Simulation summary

Formula & Space group & System & Method & Remark & Result \\
\hline
Si DB backed by three C atoms near the 4H-SiC(1-100)/SiO2 interface & - & 0.2 Å into the 4H-SiC from interface 1, total charge 0, reaction: Si• + HF → Si-F + H & r²SCAN + harmonic transition-state theory & one path at one site in one model; the released atom ends up bonded, not free; a higher saddle may be missing; the products have a lower arrangement; only H's modes are counted, with one too many at the saddle; no tunnelling; not checked against measurements & kinetic isotope effect on the reverse rate, hydrogen over deuterium (at 125 °C) 1.2; kinetic isotope effect on the reverse rate, hydrogen over deuterium (at 400 °C) 1.1 \\
reaction Si(CH3)3(OCH(CH2N(CH3)2)(CH3))* → dmap* + Si(CH3)3* on Cu(111) & - & dmap: 1-dimethylamino-2-propoxide & RPBE//rev-vdW-DF2 & not checked against measurements & reaction energy (each species adsorbed separately) 0.99 eV \\
3/4-ML Cl-covered GaN(0001) (ML = one Cl per top Ga) & - & ligand transfer Cl* + HCOOH → HCOO* + HCl, which hands HCOO to a top Ga atom (originally bonded to 3 N and 2 Cl), 1.05 nm² cell & RPBE//r²SCAN+rVV10 & r2SCAN+rVV10 missed its lab check on barriers; a higher saddle may lie on the way; the polar slab has an unscreened field & activation barrier (from the adsorbed state) 1.19 eV; transition-state energy (relative to the separated reactants) 1.65 eV \\
Si2Cl6* → SiCl2SiCl3* + Cl* on the Si-terminated tetragonal MoSi2(112) surface with 8.1 CO/nm² preadsorbed & - & 1.24 nm² cell & RPBE//rev-vdW-DF2 & the layer has a lower arrangement that the search missed; the surface itself rearranges; the layer rearranges into a lower form than its reference; may include a further rebuilding of the surface; only an estimate, as no saddle converged & energy of the transition state relative to the gas-phase reactant 1.88 eV \\
wurtzite AlN & P63mc & Sc on Al's site next to a vacancy of Al, charge -2, spin 1/2, about C1 symmetry, nucleus: Sc with 5 N at 1.93 to 2.72 Å, part of the defect, 4.36 Å from the atom with the most spin & HSE06 & transition-metal guests' couplings missed their lab check & principal ⁴⁵Sc hyperfine value (smallest in size) 0.07 MHz; principal ⁴⁵Sc hyperfine value (middle in size) -0.40 MHz; principal ⁴⁵Sc hyperfine value (largest in size) -0.93 MHz; core-polarization part of the isotropic ⁴⁵Sc hyperfine coupling -0.04 MHz \\
the reaction SiHI2* → SiI2* + H* on Si-terminated Mo3Si(110) precovered with 11.8 Si per nm² & - & 1.35 nm² cell & rev-vdW-DF2 & this method missed its lab check on clean surfaces' barriers & activation barrier from the adsorbed reactant 0.71 eV; energy of the transition state less that on the clean surface, both relative to the gas 0.95 eV \\
Cu-doped Σ3 (112)[1-10] symmetric tilt grain boundary of fcc Al & - & 1.28 solute atoms per nm² & PBEsol & the same calculation in r2SCAN missed its lab check & segregation energy from its most stable site in bulk Al (negative if bound) (most stable site) -0.26 eV \\
Ti3SiC2 & P63/mmc & one O atom captured by the Ti monovacancy, the lowest of the inequivalent Ti sites, O next to 3 Ti, one Si atom moved from its own site to a site of Ti & r²SCAN+rVV10 on rescaled r²SCAN geometries & not checked against measurements; the lowest interstitial has a host atom off its site, which may take a high barrier to reach; the lone vacancy reconstructs, with one Si atom moved from its own site to a site of Ti & binding energy of interstitial O to the vacancy (positive if they attract, without zero-point energy) 1.44 eV; binding energy of interstitial O to the vacancy (positive if they attract, with zero-point energy from r2SCAN) 1.44 eV \\
amorphous indium-gallium oxide (1:5 In:Ga) & - & O atom (neighbours Ga at 1.79 Å (which has 4 O), Ga at 1.82 Å (4 O); 3.7 Å from the defect) at an O vacancy (charge +2; the missing O was bonded to 4 Ga; nearest metals Ga at 2.2 Å, Ga at 2.2 Å, Ga at 2.5 Å, Ga at 2.7 Å and Ga at 3.5 Å) & LAK with a full core hole on r²SCAN geometries & such values missed their lab check; a learned potential made the glass & shift of the onset of the O K-edge absorption (relative to the same atom without the defect) -1.23 eV; shift of the centroid of the O K-edge absorption (relative to the same atom without the defect) -0.64 eV \\
HfO2/SiO2 on strained Si0.75Ge0.25(001) lattice-matched in plane to Si & - & O atom (bonded to 2 Si at 1.61 to 1.64 Å with an angle of 128°; 3.8 Å from the defect's centre; 0.9 Å into the amorphous SiO2 from the Si0.75Ge0.25/SiO2 interface at the channel's upper face) at P on Si's site with added H (charge 0; 1.9 Å into the Si0.75Ge0.25 from the Si0.75Ge0.25/SiO2 interface at the channel's upper face) in a stack & PBEsol ΔSCF on HSE06 geometries & atoms' shifts narrowly missed their lab check; one small model of the interface; the alloy is an ordered stand-in & core-level O 1s binding-energy shift (relative to the mean line inside the amorphous SiO2 on the channel's upper face without the defect) -0.76 eV; initial-state part of the O 1s shift (relative to the mean line inside the amorphous SiO2 on the channel's upper face without the defect) -0.22 eV; final-state (screening) part of the O 1s shift (relative to the mean line inside the amorphous SiO2 on the channel's upper face without the defect) -0.54 eV \\
alpha-quartz SiO2 & P3221 & Al on Si's site next to interstitial F, net spin 1 μB at charge +1 and 0 μB at charge 0 & HSE06 + one-dimensional multiphonon theory & the same atoms are lower as another defect; from an extrapolated curve; such values missed their lab check badly, and real capture can be far faster & direct multiphonon capture cross-section at 300 K (hole capture at charge 0) 6.4e-17 cm²; direct multiphonon capture cross-section at 150 K (hole capture at charge 0) 9.8e-18 cm²; direct multiphonon capture cross-section at 450 K (hole capture at charge 0) 1.7e-16 cm²; direct multiphonon capture coefficient at 300 K (hole capture at charge 0) 3.7e-10 cm³/s; activation energy of the capture cross-section near 300 K (hole capture at charge 0) 0.07 eV \\
an SnS-type monolayer of PbGeSSe (Ge and Se above, Pb and S below) & - & relaxed from a polar start & LDA & not checked against measurements & lattice constant along the armchair axis 4.118 Å; lattice constant along the zigzag axis 4.015 Å; thickness between its outer atomic planes 2.74 Å; polar displacement of the metals along the armchair axis 0.196 Å; in-plane 2D polarization 199 pC/m; electrostatic potential step (vacuum above minus below) -1.065 V \\
elementary step Hf(NH3)F4* → Hf(NH2)F4* + H* at the Hf/N-terminated (100) surface of HfN & - & - & r²SCAN+rVV10//rev-vdW-DF2 & the same calculation in rev-vdW-DF2 missed its lab check & activation barrier from the adsorbed reactant 1.08 eV \\
breaking of the silicon–nitrogen bond of Si(CH3)2(NH2)-NHSiH3, a cluster mimicking SiCN, by the F⁻ anion with the NH4⁺ cation in water & - & 3 further explicit waters, etchant at 1 mol/L, its parts already together, associative path & ωB97M-V/C-PCM//B3LYP-D4 & this method missed its lab check; the change with temperature is unreliable; ωB97M-V's Si-N barriers are far below those from measured etch rates & log10 of the Eyring rate per bond in s⁻¹ (80 °C, 1 mol/L of preassociated etchant) -0.1 \\
amorphous Ga-Zn oxide (Ga:Zn = 1:1) & - & Zn atom (bonded to 4 O at 1.88 to 2.21 Å), defect-free, quenched sample 3 & LAK on r²SCAN geometries & such values missed their lab check; a learned potential made the glass & quadrupole coupling C_Q of ⁶⁷Zn -38.2 MHz \\
F-43m AlAs containing 6.8×10²⁰ cm⁻³ of Cd_Al defects (3.12% of Al sites) & - & periodic array of neutral dopants, at the undoped r2SCAN lattice, no spin-orbit coupling & TASK on r²SCAN geometries & not checked against measurements & spectral weight kept by the unfolded band (at the Fermi surface) 65 %; share of the band on Cd (at the Fermi surface) 7.0 %; share of the band on the replaced atom before doping (at the Fermi surface) 0.5 % \\
single interstitial Co atom in a-TiSi2O6 & - & Fermi level at mid-gap & r2SCAN & not checked against measurements; a learned potential made the glass & most stable charge state 2 e \\
shorted capacitor of polar (Pca21) Hf0.5Zr0.5O2 (001) on Ti-ended TiN(111) and under Al(111) & - & 8 cation planes thick, ordered alloy, rock-salt TiN and fcc Al strained to fit the film, abrupt single-domain model, polarization counted from cubic fluorite & PBEsol with a finer k-mesh on r²SCAN+rVV10 geometries & not checked against measurements; the top electrode is strained by up to 6.9%; an electrode reconstructed & energy difference between the polarities (polarized up minus down) -0.34 J/m² \\
reaction Ni(dmap)2* → Ni(CH3N(CH3)CH2C(CH3)O)(dmap)* + H* on Al-terminated NiAl(100) & - & dmap: 1-dimethylamino-2-propoxide & harmonic transition-state theory on r²SCAN+rVV10//rev-vdW-DF2 & the same calculation in rev-vdW-DF2 missed its lab check on barriers; a bond is so stretched that an adsorbate may be little more than its pieces; the barrier may be too low, as DFT didn't follow the whole path & log10 of the forward rate constant in s⁻¹ (200 °C) 5.7; log10 of the forward rate constant in s⁻¹ (300 °C) 7.0; log10 of the forward rate constant in s⁻¹ (400 °C) 8.0 \\
interstitial hydrogen in amorphous indium tin zinc oxide (In:Sn:Zn = 4:1:1) & - & - & HISS & a learned potential made the glass; not checked against measurements & standard deviation over sites of the lowest single-hop barrier (charge +1, the proton moves to another O) 0.24 eV \\
InGaZnO4 with an amorphous structure & - & one Kr atom, at one cell's lowest site, centred 2.27 Å from the nearest atom of the undisturbed glass, closest contact Kr to Zn 2.65 Å & rev-vdW-DF2 on r²SCAN+rVV10 geometries & not checked against measurements; a learned potential made the glass; bonds of the glass change & solution energy (from the free gas, negative if bound) 1.92 eV \\
Os & P63/mmc & in shear on (0001) along [2-1-10], other stresses relaxed & r2SCAN & past the first instability in r2SCAN & true shear stress (at 10.5% shear strain) 24.3 GPa; true shear stress (at 12.2% shear strain) 26.2 GPa; true shear stress (at 14% shear strain) 27.3 GPa; true shear stress (at 15.6% shear strain) 27.6 GPa; true shear stress (at 17.5% shear strain) 27.1 GPa; true shear stress (at 21% shear strain) 22.9 GPa \\
Ta2N & P-31m & S migration by the interstitial mechanism, at rest S takes a site of N and pushes that atom out, in the slowest direction, along [001] & PBEsol + harmonic transition-state theory on rescaled r²SCAN geometries and vibrations & not checked against measurements; the lowest interstitial has a host atom off its site, which may take a high barrier to reach; in the undisturbed crystal it would dissolve less, bind to vacancies more strongly and perhaps move faster; one saddle of the network is mostly a move of host atoms, with an assumed prefactor; most of the impurity would be trapped at vacancies, so a measured diffusivity would be lower; reaching this path from the most stable site may cost more & log10 of the diffusivity in m²/s (100 °C) -49.7; log10 of the diffusivity in m²/s (400 °C) -30.3; log10 of the diffusivity in m²/s (800 °C) -21.4; activation energy of diffusion (Arrhenius slope at 400 °C) 3.21 eV; log10 of the diffusion prefactor D0 in m²/s (400 °C) -6.3 \\
P substituted on the Cu sublattice at the Al-terminated θ-CuAl2(001) ‖ Ta-terminated WC-type TaN(0001) coincidence interface & - & one solute atom per 1.08 nm², matched at 3:15 surface cells, rotated by 15°, TaN strained by 0.1% and -3.7% & PBEsol & the same calculation in r2SCAN missed its lab check; an idealized interface, with no sites tried inside the TaN; the fracture surfaces are metastable; a lower, rearranged form isn't counted; may depend strongly on the coverage; the conductor would break within itself first & Rice-Wang change in the work of separation per solute atom (negative if embrittling) (solute on the CuAl2 fracture surface) -0.64 eV \\
an extra Rh atom in organosilicate glass (SiCOH) with one methyl group to three Si & - & charge +1, mean over cells' lowest sites & r2SCAN & this method missed its lab check; the glass is a bond-switching model & distance from Rh to its nearest atom 2.21 Å \\
monoclinic HfO2 & - & lanthanum on the hafnium site paired with a lithium interstitial, charge +2, spin 1, about C1 symmetry, nucleus: Hf with 7 O at 2.04 to 2.20 Å and 1 Li at 2.51 Å, 2.08 Å from the atom with the most spin & DD-PBE0 on HSE06 geometries & the isotropic part lacks core polarization & isotropic ¹⁷⁷Hf hyperfine coupling a -11.3 MHz; axial ¹⁷⁷Hf hyperfine coupling b (A∥ = a + 2b) 0.38 MHz \\
clean anatase-TiO2(101) slab & - & surface Ti atom (bonded to 5 O, and to N of the adsorbate; 0.7 Å below the adsorbate-free surface's top heavy atom) beside intact adsorbed benzotriazole, coverage 0.86 per nm² & PBEsol ΔSCF on r²SCAN+rVV10 geometries & its lab check passed, but had no case like this; its calibration, in a metal, may not carry over; less sure, as electrons probably drifted into a level that the hole pulls down; less sure for a transition metal in a compound & core-level Ti 2p3/2 binding energy (from the vacuum level of the adsorbate-free surface, calibrated to one measured line) 462.98 eV \\
Si(110), with one H on each top Si atom & - & etch step (*Si)(*SiH)2Si(CH3) + HF(g) → (*Si)(*SiH)SiF(CH3) + *SiH2 (HF breaking the Si-Si chain bond), 1.25 nm² cell & rev-vdW-DF2//r²SCAN+rVV10 & not checked against measurements & adsorption energy before reaction (negative if bound) -0.18 eV; reaction energy (from the separated reactants to the product) 0.28 eV; reaction energy (from the separated reactants to the product, at the best site found) 0.18 eV \\
H2PO4⁻ pathway for Si–N cleavage of the SiO_xN_y model cluster Si(OSiH3)3-NHSiH3 in water & - & 3 further explicit waters, etchant at 1 mol/L, associative path & ωB97M-V/C-PCM//B3LYP-D4 & this method missed its lab check; the change with temperature is unreliable; ωB97M-V's Si-N barriers are far below those from measured etch rates & log10 of the Eyring rate per bond in s⁻¹ (80 °C, 1 mol/L of etchant) 0.9; log10 of the Eyring rate per bond in s⁻¹ (160 °C, 1 mol/L of etchant) 0.9 \\
an extra N atom in amorphous Ru70Ta30 & - & mean over cells, most stable site half filled in equilibrium with ideal N2 gas & PBEsol on rescaled r²SCAN geometries & not checked against measurements; the glass itself settled at a site, which makes this unsure; a most stable site has a host atom moved to another place, and a lower one may have been missed; a learned potential made the glass & log10 of the gas pressure in bar (25 °C) -34.4; log10 of the gas pressure in bar (100 °C) -25.7; log10 of the gas pressure in bar (400 °C) -10.3 \\
(Zn, Zr) co-doped layered hexagonal Al0.75Sc0.25N with 2.08% Zn and 2.08% Zr on the cation sites, layers held flat & - & stress-free, one quasi-random Al34Sc12ZrZnN48 cell & r²SCAN+rVV10 & not checked against measurements & energy relative to the wurtzite phase 112.3 meV per formula unit \\
In dangling bond (back-bonded to two As and one O) near the HfO2/In-terminated InAs(001) interface & - & 0.3 Å into the InAs from interface 1, the upper cation-terminated (001) face of InAs against HfO2, total charge 0, reaction: among the atoms of In• + HF, a step that breaks As-In and F-H and forms As-H & RPBE & one path at one site in one model; a more direct path may be much lower; not checked against measurements & forward barrier 0.46 eV; reverse barrier 0.76 eV \\